formula & case & method & density of states within about 0.2 eV of the Fermi energy [states/eV per atom] & spin polarization near the Fermi level [%] & largest local spin magnetic moment μ$_{spin}$ [μB] \\
\hline
Ir3 W1 & (100)-oriented film, t$_{film}$ ≈ 9 Å, surface ∥ parent {0001}_hex, Co replacing the outermost Ir & HISS & 0.350 & -6.56 & 2.039 \\